Computed values

Mg4SnSiO8 (F-43m), neutral Sn-on-Mg antisite, 28-atom cell | DFT-r2SCAN | average outward relaxation of the first-neighbor shell around the defect 0.162 Å | greatest distance moved by any host atom 0.468 Å
Ta2V2C3N (Fmm2) | DFT-PBEsol | calculated band gap 0.0 eV
CoNiCu2 (I-4m2, no. 119), (100) slab, thickness t = 3.5 Å | DFT-PBEsol | surface formation energy 2.1 J m⁻²
Al5As4Sb (R3m, no. 160) | revPBE+D3(BJ) (remark: doubtful: it includes the strain energy of another functional's geometry) | heat of formation -0.3 eV/atom
Al3NPAs (P3m1), Te substituting for P, 1 in 4 | DFT-r2SCAN | unit cell dimension a 3.711 Å | c 9.161 Å | average distance from the dopant site to its 4 nearest neighbors 2.603 Å | ΔV_atom/V_atom 3.658 %
Ga3P2As (P3m1, no. 156), neutral Ga monovacancy (next to 1 As and 3 P), 24-site supercell | DFT-PBEsol | average outward relaxation of the first-neighbor shell around the defect -0.225 Å | greatest distance moved by any host atom 0.407 Å
indium zinc sulfide (I41/amd, no. 141), neutral Zn on the In site, pure-element reservoirs, 28-atom supercell | MACE-MPA-0 (machine-learned potential) | E_f 0.7 eV
ZrTi3Si8 (Amm2, no. 38), As atom occupying a Si lattice site (next to 2 Si, 4 Ti and 2 Zr), on 1 of 24 sublattice sites | DFT-r2SCAN | D(E) averaged from about 0.4 eV below to about 0.4 eV above E_F 0.301 states/eV per atom